DFT results

Calculations on La3Mg7Ag4 (space group C2/m) with r²SCAN yield an elastic stiffness constant C44 of 24.8 GPa, an elastic stiffness constant C55 of 9.1 GPa, an elastic stiffness constant C66 of 11.9 GPa, an elastic stiffness constant C15 of -7.5 GPa, an elastic stiffness constant C25 of -2.4 GPa and an elastic stiffness constant C35 of 4.1 GPa. With r²SCAN, we obtain for Rh4Ge3As (space group Pm) an unscreened free-carrier plasma energy ħω_p of 3.44 eV, a minimum unscreened plasma energy over polarizations of 1.74 eV, a lowest plasmon excitation energy of 20.17 eV, an α_s (opaque sample) of 51 %, a visible light transmission (VLT) through a 10 nm film of 20 % and a width of the energy range where the principal components of Re ε differ in sign of 0.22 eV.